Simulation summary

ωB97M-V//ωB97X-D3(BJ) run on gaseous RuO2Cl2, name: dichlorodioxoruthenium (remark: not checked against measurements; unsure, as CCSD(T) disagrees; the double hybrid and the other functionals disagree) finished: vertical ionization energy = 10.66 eV
r²SCAN-D4//ωB97X-D3(BJ) run on gaseous Nb(SH), name: (sulfanyl)niobium (remark: not checked against measurements) finished: vertical ionization energy = 7.15 eV, adiabatic ionization energy = 7.13 eV, vertical electron affinity = 0.67 eV
ωB97M-V//ωB97X-D3(BJ) run on gaseous SnCl2(OH2), name: aquadichlorotin (remark: not checked against measurements) finished: vertical ionization energy = 9.74 eV, adiabatic ionization energy = 9.13 eV, vertical electron affinity = 0.26 eV, adiabatic electron affinity (the anion is in loosely held pieces) = 1.38 eV, anion vertical detachment energy (the anion is in loosely held pieces) = 2.13 eV
PBE0-D3(BJ)//ωB97X-D3(BJ) run on gaseous GaMe3(PH3), name: trimethyl(phosphine)gallium (remark: not checked against measurements) finished: vertical ionization energy = 8.76 eV, adiabatic ionization energy = 7.83 eV
r²SCAN-D4//ωB97X-D3(BJ) run on gaseous NbMe, name: methylniobium (remark: not checked against measurements; an electronic state is unsure) finished: vertical ionization energy = 6.92 eV
CCSD(T)//ωB97X-D3(BJ) run on gaseous SiH(NCO), name: hydrido(isocyanato)silicon (remark: not checked against measurements) finished: vertical ionization energy = 9.21 eV, adiabatic ionization energy = 8.85 eV, vertical electron affinity = 1.01 eV, adiabatic electron affinity = 1.22 eV, anion vertical detachment energy = 1.36 eV
r²SCAN-D4//ωB97X-D3(BJ) run on gaseous TiF4(OH2), name: aquatetrafluorotitanium (remark: not checked against measurements) finished: vertical ionization energy = 12.69 eV, vertical electron affinity = 0.40 eV, adiabatic electron affinity (the anion is in loosely held pieces) = 1.17 eV, anion vertical detachment energy (the anion is in loosely held pieces) = 2.60 eV
r²SCAN-D4//ωB97X-D3(BJ) run on gaseous Ni(CO)2(PMe3), name: dicarbonyl(trimethylphosphine)nickel (remark: not checked against measurements; the double hybrid and the other functionals disagree) finished: vertical ionization energy = 7.56 eV, adiabatic ionization energy = 7.20 eV, vertical electron affinity = 0.44 eV, adiabatic electron affinity = 0.69 eV, anion vertical detachment energy = 0.75 eV
B2GP-PLYP-D3(BJ)//ωB97X-D3(BJ) run on gaseous Ir(allyl)2, name: bis(allyl)iridium (remark: not checked against measurements) finished: vertical ionization energy = 7.47 eV, adiabatic ionization energy = 6.58 eV, vertical electron affinity = 1.30 eV, adiabatic electron affinity = 1.54 eV, anion vertical detachment energy = 1.69 eV
r²SCAN-D4//ωB97X-D3(BJ) run on gaseous B(NH2), name: amidoboron (remark: this method's mean absolute error is over its lab check's limit) finished: vertical ionization energy = 8.71 eV
r²SCAN-D4//ωB97X-D3(BJ) run on gaseous Ru(CO)4(PF3), name: tetracarbonyl(trifluorophosphine)ruthenium (remark: not checked against measurements) finished: vertical ionization energy = 8.55 eV, adiabatic ionization energy = 7.69 eV, adiabatic electron affinity = 1.09 eV, anion vertical detachment energy = 2.39 eV
r²SCAN-D4//ωB97X-D3(BJ) run on gaseous SiHF, name: fluorosilylene (remark: this method's mean absolute error is over its lab check's limit) finished: vertical ionization energy = 9.45 eV, adiabatic electron affinity = 0.97 eV
ωB97M-V//ωB97X-D3(BJ) run on gaseous ZnCl(OMe), name: chloro(methoxo)zinc (remark: not checked against measurements) finished: vertical ionization energy = 10.12 eV, adiabatic ionization energy = 9.72 eV, adiabatic electron affinity = 0.78 eV, anion vertical detachment energy = 2.10 eV
ωB97M-V//ωB97X-D3(BJ) run on gaseous TaCl4(NHMe), name: tetrachloro(methylamido)tantalum (remark: not checked against measurements) finished: vertical ionization energy = 10.08 eV, adiabatic ionization energy = 8.89 eV, vertical electron affinity = 2.00 eV, adiabatic electron affinity = 2.27 eV, anion vertical detachment energy = 2.58 eV
CCSD(T)//ωB97X-D3(BJ) run on gaseous BCl2(NCO), name: dichloro(isocyanato)borane (remark: not checked against measurements) finished: vertical ionization energy = 11.65 eV, adiabatic ionization energy = 11.37 eV, adiabatic electron affinity = 0.54 eV, anion vertical detachment energy = 1.68 eV
CCSD(T)//ωB97X-D3(BJ) run on gaseous BOI, name: iodooxoboron (remark: not checked against measurements) finished: vertical ionization energy = 10.99 eV, adiabatic ionization energy = 10.94 eV, adiabatic electron affinity = 0.72 eV, anion vertical detachment energy = 2.17 eV